near-interface O vacancy in the nitrided SiO$_{2}$/4H-SiC system on the polar (0001) and (000-1) faces, 5.6 Å into the amorphous SiO2 from interface 1, the Si face, (0001), of 4H-SiC against nitrided SiO2, total charge 0, reaction: Si-Si + HF → Si-F + H-Si | HSE (remark: one path at one site in one model; an end point may not be fully relaxed; may include a change elsewhere in the stack; not checked against measurements) | reaction energy: -2.56 eV
near-interface Si-O bond (regular, non-defective) in the SiO$_{2}$/Si$_{0.75}$Ge$_{0.25}$(001) stack, Si$_{0.75}$Ge$_{0.25}$ strained to Si, 0.8 Å into the amorphous SiO2 from interface 1, total charge 0, reaction: among the atoms of Si-O + HCl, a step that breaks Cl-H and forms Si-Cl and O-H | RPBE (remark: one path at one site in one model; not checked against measurements) | reaction energy: 1.13 eV